Calculated properties

Formula  Symmetry  Functional  Colour CIELAB (L*)  Colour CIELAB (a*)  Colour CIELAB (b*)  Colour CIELAB (C*)
ScMo3  Immm  r2SCAN  83  -1  4  5
ZnRu3Y2  No. 166  r2SCAN  82  0.00  3  3
Al6Ga3Ba2  No. 189  r2SCAN  82  3  -3  4
Pt3CaB  No. 187  r2SCAN  83  -1  0.00  1